Computed values

Calculations on YP5 (P21/m) with r2SCAN yield an electric field gradient Vzz at Y of 5.40 ×10²¹ V/m² and an EFG asymmetry parameter η at the Y site of 0.32.

Calculations on Cs₃SmHo₂S₆ (C2/m, monoclinic) with r2SCAN+rVV10 yield a Bader volume averaged over Cs sites of 35.0 Å^3, a Bader volume averaged over Sm sites of 17.9 Å^3, a Bader volume averaged over Ho sites of 15.5 Å^3 and a Bader volume averaged over S sites of 31.9 Å^3.

With r2SCAN, we obtain for trisilver arsenide (I4/mmm, tetragonal) a R at λ = 450 nm of 58 %, a R at λ = 550 nm of 54 %, a R at λ = 633 nm of 53 % and a R at λ = 650 nm of 54 %.

Calculations on Ca₂AgBi (P4/mmm, tetragonal) with r2SCAN+rVV10 yield a CIE L* of 72, a CIELAB a* of 0.00, a CIELAB b* of -1 and a metric chroma C*ab of 1.

Calculations on Ca5Sn (Cmmm) with r2SCAN yield an unscreened Drude plasma energy of 2.60 eV, an energy of the lowest plasmon mode of 10.05 eV, a plasmonic quality factor −ε1/ε2 at 633 nm of 0.30, a percentage of solar radiation absorbed by an opaque slab of 47 %, a visible transmittance T_vis at a film thickness of 10 nm of 39 % and a spectral width of the hyperbolic regime of 0.00 eV.

With r2SCAN shifted to the HSE06 gap, we obtain for LaInTeO₆ (P312, trigonal) a direct absorption onset at α = 1 μm⁻¹ of 5.23 eV, a computed absorption threshold measured from the band-gap energy of 0.55 eV, a direct absorption onset at α = 10 μm⁻¹ of 5.77 eV, an α at 589 nm (direct transitions only) of 0.00 per μm and a theoretical maximum power conversion efficiency of a 0.5 μm thick solar cell from direct absorption of 0.0 %.

Calculations on Lu₃CdN (Pm3̄m, cubic) with r2SCAN yield an average volume per atom of 20.4 Å3/atom.

Calculations on Ti₂CoNiPt₂Al₂ (P4̄m2, tetragonal) with r2SCAN yield a logarithmic derivative of the magnetic moment with respect to volume of 0.53 and an incompressibility K of 190 GPa.